- tetragonal La3V2N6 [I4/mmm, No. 139], (101) surface plane, 3.8 Å thick layer: PET-MAD-S 1.6 (machine-learned potential) surface energy 1.1 J/m²
- orthorhombic RbKAlF5 [Pmmm, No. 47], neutral rubidium interstitial, 32-atom host supercell: DFT (r2SCAN) largest shift of a host atom 0.522 Å
- monoclinic CoCu2Al4 [C2/m, No. 12], (110) surface plane, 7.9 Å thick layer: r2SCAN+rVV10 density of states within about 0.2 eV of the Fermi level 0.471 states/eV per atom
- ZnAl2O4 spinel [Fd-3m], P substituting for Zn, 1 in 8: DD-RSH-CAM theoretical widest gap near the Fermi level 4.471 eV, theoretical gap between filled and empty levels 4.471 eV, net spin moment of the cell 1 μB, largest spin moment on one atom 0.396 μB